TiV2NiSi2 in R-3m, rhombohedral, (0001) plane strained biaxially by -3% / r²SCAN / strain normal to the (0001) plane 3.208 %
Fe6InGe in P4/mmm, tetragonal, cell parameters taken from Fe6AlGe / HSE / net moment 2.09 μB/atom
CdZnGe2As4 in I-4, +1.6% uniaxial strain along [001], other dimensions held / r²SCAN / computed smallest direct gap 0.236 eV
K2OsBr6 in Fm-3m, -2% uniaxial strain along [111] / r²SCAN / density of states within about 0.2 eV of the Fermi level 0.572 states/eV per atom / spin polarisation near the Fermi level -100 % / largest spin moment on one atom 1.516 μB / energy relative to the unstrained cell 1.042 meV/atom / uniaxial stress, positive in tension -0.537 GPa
Hg3ZnSTeSe2 in Amm2, orthorhombic / GGA-PBEsol / volume 27.7 Å³/atom
perovskite KTaO3, under biaxial strain of +2% in the (110) plane, other dimensions fixed / GLLB-SC / mean electron mass 0.54 m_e; vs observed: unstrained KTaO3 (perovskite, Pm-3m): electron mass = 0.8 m_e (density-of-states, Seebeck coefficient)
WRh3 in I4/mmm / PET-MAD-S 1.6 (machine-learned potential) / lowest optical phonon at the zone centre (negative if imaginary) 103.3 cm⁻¹
Ni3AgCuGa3 in Pmm2, orthorhombic, under 8 GPa / r²SCAN / longest distance from Cu to its first shell of neighbours 2.685 Å / change in volume -4.899 %
BaPtBiO6 in P312, trigonal / GGA-PBEsol / density of states within about 0.2 eV of the Fermi level 0.815 states/eV per atom
Ba4RhAu in C2/m / SOGGA / density of states within about 0.2 eV of the Fermi level 0.494 states/eV per atom
InNiGaF6 in P312, trigonal / HISS / lowest optical phonon at the zone centre (negative if imaginary) 49.57 cm⁻¹
TiTe3 in P4/mmm, tetragonal / GGA-PBEsol / density of states within about 0.2 eV of the Fermi level 0.950 states/eV per atom / spin polarisation near the Fermi level 62.48 % / largest spin moment on one atom 1.497 μB